Simulation summary

clean silver (111) surface, ordered monolayer of the carboxylic acid C8H8O2 (R-COOH → RCOO* + ½ H2, R = benzyl), 4.63 molecules per square nanometre, with 2 in the computational cell; BEEF-vdW on rev-vdW-DF2 geometries (remark: not checked against measurements); monolayer formation energy per molecule from the uncoated substrate and the vapor (negative values favorable): -0.31 eV; work function Φ of the uncoated substrate: 4.65 eV